uncharged aqueous species [MgF(OH)(H₂O)₄], dist. oct., spin mult. 1 by B3LYP-D4/C-PCM with no outer waters → bond length d(Mg-F) 1.898 Å, Mg–O(hydroxo) bond length 2.014 Å, shortest Mg–O(water) distance 2.131 Å, Mg–H2O bond length (max) 2.272 Å